First-principles data

a-In-Ga-Zn-O (In:Ga:Zn = 1:2:1) containing an H_i defect, realization no. 7 of the 171-atom cell, electron chemical potential at the CBM, atomic reference ½H₂ by r2SCAN (remark: a learned potential made the glass; the activation energy is too high, to judge by measurements) -> formation energy of the most stable site plus percolation barrier for migration, charge +1 0.38 eV
amorphous InGaZnO₄ with an O vacancy, quenched at a rate of 3 K/ps, realization no. 7 of the 168-atom cell, electron chemical potential at the CBM, atomic reference ½O₂ by DD-PBE0 (remark: a learned potential made the glass; not checked against measurements) -> formation energy of the most stable site plus percolation barrier for migration, charge +2 4.86 eV